DFT results

HSE06 predicts that interstitial Al in rutile GeO2 in P42/mnm (charge +3) has an Al–O interatomic distance (2 closest O neighbours) of 1.75 Å, a k_stretch(Al–O) for the 2 nearest O atoms of 16.6 eV/Å², an Al–O distance (3rd to 6th nearest O atoms) of 1.94 Å and an Al–O stretching force constant for the 3rd to 6th nearest O atoms of 2.4 eV/Å².